At the transition-state theory on HSE06-D3(BJ)//r²SCAN+rVV10 level, the reaction O-H* + IMe → O* and (IMe·H)* (IMe = 1,3-dimethylimidazol-2-ylidene) on methylated amorphous SiO$_{2}$ with 2.8 Si-CH$_{3}$/nm² and 1.4 OH/nm² (model of SiOCH) (1.45 nm² cell, gas at 10 Pa) (remark: r2SCAN+rVV10 missed its lab check on sticking probabilities; one patch of a glass that a learned potential made; the product can fall back, so it assumes a further step that takes 1 s; the slab may have a lower form) shows a lg(r$_{net}$ / s⁻¹) per site, competing pathways excluded, T = 150 °C of 0.7, a lg(r$_{net}$ / s⁻¹) per site, competing pathways excluded, T = 250 °C of -1.1, a lg(r$_{net}$ / s⁻¹) per site, competing pathways excluded, T = 350 °C of -3.1 and a lg(r$_{net}$ / s⁻¹) per site, competing pathways excluded, T = 450 °C of -4.6.